Calculated properties

r2SCAN on HSE06 geometries predicts that Cu replacing Ga in cubic gallium monophosphide (q = -1, S = 1/2, approximately C1 symmetry) has a total spin population on the Cu atoms of 0.26 electrons, a total spin population on the Ga atoms of 0.09 electrons and a total spin population on the P atoms of 0.65 electrons.